DFT results

With DFT-r2SCAN, we obtain for La2YAg2Al7 (R-3m, No. 166) a resistivity times mean free path along worst axis of 34.1 ×10⁻¹⁶ Ω m². Calculations on RuRh5 (P4/mmm, No. 123) with DFT-r2SCAN yield a states at the Fermi level per eV per atom of its element (Ru 4d) of 1.08 and a states at the Fermi level per eV per atom of its element (Rh 4d) of 1.09. With DFT-r2SCAN, we obtain for Pt2CuZn6 (C2/m, No. 12) an elastic constant (C44) of 82.3 GPa, an elastic constant (C55) of 42.5 GPa, an elastic constant (C66) of 76.7 GPa, an elastic constant (C15) of 10.8 GPa, an elastic constant (C25) of 4.5 GPa and an elastic constant (C35) of -18.1 GPa. Calculations on BaTaS3 (Pnma, No. 62) with DFT-r2SCAN yield a resistivity times mean free path along worst axis of 21.6 ×10⁻¹⁶ Ω m². Calculations on C15H12ClNO2 (C2, No. 5) with r2SCAN+rVV10 yield a hole mass (along b) of 21 m_e and a hole mass (at 11° from the normal to the ab plane) of 26 m_e. With DFT-r2SCAN, we obtain for La3MgZn4 (R-3m, No. 166) a bulk modulus of 49 GPa. With DFT-r2SCAN, we obtain for CaBi3O(PO4)3 (P21/m, No. 11) a mean electron mass of 1.70 m_e. Calculations on Fr2ZrI6 (Fm-3m) with DFT-HSE06 yield a calculated band gap of 2.64 eV. Calculations on Ca2NiCoN2 (Pmmm, No. 47) with DFT-r2SCAN yield a shear modulus of 58.7 GPa, a Young's modulus of 150 GPa, a Poisson ratio of 0.28, a density of 4.23 g/cm³, a hydrostatic bulk modulus of 107 GPa and a universal anisotropy index of 1.4. Calculations on Y6AsP3Se2 (C2/m, No. 12) with DFT-r2SCAN yield an elastic constant (C11) of 197 GPa, an elastic constant (C12) of 29.9 GPa, an elastic constant (C13) of 35.4 GPa, an elastic constant (C22) of 164 GPa, an elastic constant (C23) of 68.5 GPa and an elastic constant (C33) of 155 GPa. Calculations on La3Cu2Sn4 (C2/m) with DFT-r2SCAN yield a permittivity at 633 nm (ε1) of 2.3 and a permittivity at 633 nm (ε2) of 15. Calculations on C10H12MnN2O6 (C2/c) with r2SCAN+rVV10 yield an electrons per atom (filled shells, C 2p) of 2.5, a band centre from the valence band top (filled shells, C 2p) of -6.37 eV, an electrons per atom (filled shells, O 2p) of 4.8 and a band centre from the valence band top (filled shells, O 2p) of -4.61 eV. Calculations on Cm2SiBr2 (P-3m1) with r2SCAN+rVV10 yield a volume of 29.9 Å³/atom. Calculations on Ni7Si3 (C2/m) with DFT-r2SCAN yield a states at the Fermi level of 0.52 per eV per atom. Calculations on Na6PoO6 (R-3, No. 148) with DFT-r2SCAN yield an energy of formation of -1.50 eV/atom. With DFT-r2SCAN, we obtain for V5Cr4Pd (P4/mmm, No. 123) an interband ε2 (3 eV) of 28 and an interband ε2 (5 eV) of 9.4.